Computed values

When the (100) surface of MnP-type NiSi (Pnma) (10.3 Å film) is calculated with PBEsol, the average nearest-neighbor distance is 2.262 Å, the height difference between the highest and lowest nuclei in the film is 9.335 Å and the minimum nearest-neighbour distance is 2.225 Å. We ran PBEsol on neutral V_C (site 1 of 2) in Ti5Al2C3 MAX phase (simulation box of 40 atoms) and found that its density of electronic states g(E) within roughly 0.4 eV on either side of the Fermi level is 0.413 states/eV per atom. When Mg substituting for Na in O3-NaRhO2 (R-3m) (under -3% of biaxial strain in the (0001) plane, 25% Mg) is calculated with PBEsol (remark: doubtful), the net μ_spin per cell is 1 Bohr magnetons and the maximum local spin moment is 0.748 Bohr magnetons. When neutral H_i in AlN (F-43m, #216) (in the aluminum-rich limit, using a cell of 54 atoms) is calculated with MACE-MPA-0 (machine-learned potential), the formation energy is 1.7 eV. When LiNiOS(11-20) (P3m1, #156) (film 6.0 angstroms in thickness) is calculated with r²SCAN+rVV10, the surface formation energy is 0.6 J/m². When a 2D sheet of ScSbSeTe2 is calculated with PBE, the average nearest-neighbor distance is 2.779 Å, the separation of the outermost nuclei along the surface normal is 6.956 Å, the unit-cell edge length a is 4.071 Å, the unit-cell edge length b is 7.405 Å and the average distance between Sc and its 6 nearest neighbours is 2.857 Å. When O substituting for F in rutile MgF2 (P42/mnm) (under -2.4% of biaxial strain in the (001) plane, 6.25% O) is calculated with HSE06@PBE (remark: doubtful), the calculated max. energy gap near E_F is 4.294 eV. Experiment gives undoped MgF2 (P42/mnm) a band gap of 12.0 eV. We ran PBE on Sn2Si2Ge3C(010) (Cm, #8) (film 3.9 angstroms in thickness) and found that its average nearest-neighbor distance is 2.235 Å, its height difference between the highest and lowest nuclei in the film is 2.801 Å and its minimum nearest-neighbour distance is 1.824 Å. We ran PBEsol on CoNi2Si6(100) (I4/mmm, #139) (film 3.8 angstroms in thickness) and found that its density of electronic states g(E) within roughly 0.2 eV on either side of the Fermi level is 0.431 states/eV per atom. We ran PBEsol on Ge2HfSiN4O2 (P1, #1) (remark: doubtful: it includes the strain energy of another functional's geometry) and found that its mixing energy relative to GeSiN2O and GeHfN2O in the Cm structure is 31.63 meV per atom. We ran AM05 on the (100) surface of RbMnTe2 (I-4m2) (6.5 Å film) and found that its electron work function is 3.5 eV. When ordered Ge0.5Si0.5O2(100) (Pmn21, #31) (film 5.6 angstroms in thickness) is calculated with LDA (remark: doubtful: it includes the strain energy of another functional's geometry), the surface formation energy is 1.7 J/m². When Pd2Pt2Cd8MgZn3 (Fmm2, #42) is calculated with r²SCAN (remark: doubtful: it includes the strain energy of another functional's geometry), the mixing energy relative to PdPtCd4Zn2 and PdPtCd4Mg2 in the Pmm2 structure is -3.834 meV per atom. When Ga_Si in GeSiCSn (R3m, #160) (substituted fraction x = 1/7) is calculated with PBE, the density of electronic states g(E) within roughly 0.4 eV on either side of the Fermi level is 0.109 states/eV per atom. We ran PBE on neutral V_F (site 3 of 4) in a sheet of BaPbSn2F8 (24-atom supercell, elemental reference states) and found that its formation energy is 4.9 eV. When ScAlO3 (R32, #155) is calculated with PBEsol, the E_form is -3.3 eV/atom. We ran optB88-vdW on ordered Sn0.25Si0.25Ge0.5(11-20) (P3m1, #156) (H-terminated 4.1 Å slab) and found that its electron affinity is 2.9 eV. We ran LDA on a (110) film of W (about 9 Å thick) and found that its density of electronic states g(E) within roughly 0.2 eV on either side of the Fermi level is 0.720 states/eV per atom. When a sheet of BiAs2Sb3Se4Te5 is calculated with LDA (remark: doubtful), the VBM depth below vacuum is 5.0 eV. We ran PBEsol on neutral H_i in ordered Ge0.5Si0.5C (P3m1, #156) (simulation box of 36 atoms) and found that its displacement d_max of the most displaced host atom is 0.441 Å. When TaWMo (Fmm2, #42) is calculated with PBEsol, the unit-cell edge length a is 3.174 Å, the unit-cell edge length b is 4.531 Å, the c lattice constant is 13.41 Å, the calculated density is 15.87 g cm⁻³, the average nearest-neighbor distance is 2.711 Å and the minimum nearest-neighbour distance is 2.687 Å. We ran r²SCAN on Al3PAsSb(010) (Cm, #8) (film 4.1 angstroms in thickness) (remark: doubtful: it includes the strain energy of another functional's geometry) and found that its surface formation energy is 0.6 J/m². When the (0001) surface of Sn (P63/mmc) (15.1 Å film, hydrogen-capped) is calculated with PBE (remark: doubtful), the density of electronic states g(E) within roughly 0.2 eV on either side of the Fermi level is 0.024 states/eV per atom. We ran r²SCAN+D3(BJ) on MgAgAs-type LuAuSn(110) (film 7.0 angstroms in thickness) and found that its electron work function is 4.2 eV.